{"compound": "orthorhombic Al₆Mn", "method": "BEEF-vdW", "density of states within about 0.4 eV of the Fermi energy [states/eV per atom]": 0.344}
{"compound": "NbW₄Zr", "space_group": "F-43m, No. 216", "method": "SCAN", "density of states within about 0.4 eV of the Fermi energy [states/eV per atom]": 0.569}
{"compound": "SiTaV", "space_group": "P-62m, No. 189", "system": "neutral vanadium-on-tantalum antisite, 27-atom cell", "method": "PBEsol", "density of states within about 0.4 eV of the Fermi energy [states/eV per atom]": 0.936, "spin polarization near the Fermi level [%]": -3.16, "M_tot per cell [μ_B]": 3.392, "maximum local spin moment [μ_B]": 0.348}
{"compound": "GeIr₂LaSi", "space_group": "I4mm, No. 107", "method": "HSE06", "density of states within about 0.4 eV of the Fermi energy [states/eV per atom]": 0.265}
{"compound": "AlCa₂Ni₃Si₄", "space_group": "P-4m2, No. 115", "system": "Hg_Al center, 1 in 4", "method": "r2SCAN", "density of states within about 0.4 eV of the Fermi energy [states/eV per atom]": 0.388}
{"compound": "Ag₇Au₂Sn₃", "space_group": "Amm2, No. 38", "system": "Li_Au center, 1 in 6", "method": "HISS", "remark": "doubtful", "density of states within about 0.4 eV of the Fermi energy [states/eV per atom]": 0.261}
{"compound": "Cu₅GaHg₂", "space_group": "Fmmm, No. 69", "method": "LDA+SOC", "density of states within about 0.4 eV of the Fermi energy [states/eV per atom]": 0.235}
{"compound": "HfZr3V2N6", "space_group": "P-1", "system": "neutral N interstitial, 24-atom cell", "method": "r2SCAN+rVV10", "density of states within about 0.4 eV of the Fermi energy [states/eV per atom]": 0.325}
{"compound": "Co₇FePd₄", "space_group": "P3m1, No. 156", "system": "Zn_Co center (site 1 of 7), 3.57% Zn", "method": "vdW-DF-cx", "density of states within about 0.4 eV of the Fermi energy [states/eV per atom]": 1.112, "spin polarization near the Fermi level [%]": -54.90, "M_tot per cell [μ_B]": 60.42, "maximum local spin moment [μ_B]": 2.466}
{"compound": "Se₈SnTi₂Zr", "space_group": "C2/m, No. 12", "system": "Sn_Ti⁰ center, 36-atom cell", "method": "HSE06+D3(BJ)", "density of states within about 0.4 eV of the Fermi energy [states/eV per atom]": 0.121}
{"compound": "AuIrRhZn₃Zr₃", "space_group": "P3, No. 143", "method": "r2SCAN", "density of states within about 0.4 eV of the Fermi energy [states/eV per atom]": 0.574}
{"compound": "CrCu₂Pt₉", "space_group": "P4/mmm, No. 123", "system": "V_Cu⁰ center, 48-atom cell", "method": "r2SCAN", "density of states within about 0.4 eV of the Fermi energy [states/eV per atom]": 0.937, "spin polarization near the Fermi level [%]": 17.22, "M_tot per cell [μ_B]": 13.82, "maximum local spin moment [μ_B]": 3.167}
{"compound": "MoSe₈Ta₂W", "space_group": "P1, No. 1", "method": "optB88-vdW", "remark": "doubtful: the cells may differ in a second way, such as a distortion that only some of them made, so their differences needn't come from the stated change", "density of states within about 0.4 eV of the Fermi energy [states/eV per atom]": 0.510}
{"compound": "AlNNbTi", "space_group": "P-6m2, No. 187", "system": "V_N⁰ center, 32-atom cell", "method": "HSE06", "density of states within about 0.4 eV of the Fermi energy [states/eV per atom]": 0.344}
{"compound": "PdTe₄Ti", "space_group": "P-3m1, No. 164", "method": "r2SCAN+SOC", "density of states within about 0.4 eV of the Fermi energy [states/eV per atom]": 0.600}
{"compound": "AuNb₃", "space_group": "Pm-3n, No. 223", "system": "vanadium incorporated on the niobium sublattice, 1 in 24", "method": "r2SCAN", "density of states within about 0.4 eV of the Fermi energy [states/eV per atom]": 1.084, "spin polarization near the Fermi level [%]": 5.55, "M_tot per cell [μ_B]": 6.212, "maximum local spin moment [μ_B]": 1.548}